Simulation summary

compound & space group & system & method & remark & result \\
\hline
ordered In0.25Ga0.25Al0.5P0.75As0.25 & Cm, No. 8 & - & PBE & - & directional harmonic mean hole mass ⟨1/m_h*⟩⁻¹ 0.211 m₀; highest Γ-point phonon frequency of the simulation cell 404.1 cm-1; ΔE_mix vs. Cm Ga2Al2P3As and Cm In2Al2P3As 3.238 meV/atom \\
Ge3 Hf1 O16 Si2 Sn2 & Pmm2, No. 25 & - & PBE & - & directional harmonic mean hole mass ⟨1/m_h*⟩⁻¹ 1.566 m₀ \\
orthorhombic GeS & Pnma, No. 62 & sheet, 2L & r2SCAN & doubtful & directional harmonic mean hole mass ⟨1/m_h*⟩⁻¹ 1.320 m₀ \\
MgCdTi2O6 & R3 & - & PBE & - & directional harmonic mean hole mass ⟨1/m_h*⟩⁻¹ 2.042 m₀ \\
Bi1 Na2 O6 Sb1 & R3, No. 146 & - & r2SCAN & doubtful & directional harmonic mean hole mass ⟨1/m_h*⟩⁻¹ 6.036 m₀ \\
NaLiTaNbO6 & R3 & - & PBE & - & directional harmonic mean hole mass ⟨1/m_h*⟩⁻¹ 2.551 m₀; ΔE_mix vs. R3 Li2TaNbO6 and R3 Na2TaNbO6 16.21 meV/atom \\
ordered ZnS0.2Se0.4Te0.4 & Cm, No. 8 & - & PBE & doubtful & directional harmonic mean hole mass ⟨1/m_h*⟩⁻¹ 0.213 m₀ \\
MgGeCS & Pmm2 & - & r2SCAN & doubtful & directional harmonic mean hole mass ⟨1/m_h*⟩⁻¹ 0.781 m₀ \\
Ag1 Br4 Sb1 & P2/m, No. 10 & - & SCAN & doubtful & directional harmonic mean hole mass ⟨1/m_h*⟩⁻¹ 1.540 m₀ \\
CuI (copper iodide) & P3m1, No. 156 & sheet, 2L & PBE+D3(BJ)+SOC & - & directional harmonic mean hole mass ⟨1/m_h*⟩⁻¹ 0.415 m₀ \\
Al4 Ge1 O8 & C2/m, No. 12 & - & LDA & - & directional harmonic mean hole mass ⟨1/m_h*⟩⁻¹ 4.242 m₀ \\
ordered Zn0.25Cd0.25Hg0.5I2 & I-42m, No. 121 & - & PBE+D3(BJ) & - & directional harmonic mean hole mass ⟨1/m_h*⟩⁻¹ 0.558 m₀; ΔE_mix vs. P-4m2 CdHgI4 and P-4m2 ZnHgI4 -1.525 meV/atom \\
Ge2SnN4 & P21/m & - & PBE & doubtful & directional harmonic mean hole mass ⟨1/m_h*⟩⁻¹ 6.155 m₀ \\
Ag3 Cl1 S3 Te1 & R3m, No. 160 & - & PBE & - & directional harmonic mean hole mass ⟨1/m_h*⟩⁻¹ 1.010 m₀ \\
Mo1 Se1 Te1 & P-3m1, No. 164 & - & PBE+D3(BJ) & - & directional harmonic mean hole mass ⟨1/m_h*⟩⁻¹ 1.093 m₀ \\
3R-MoSe2 & - & sheet, 2L & LDA & - & directional harmonic mean hole mass ⟨1/m_h*⟩⁻¹ 1.320 m₀ \\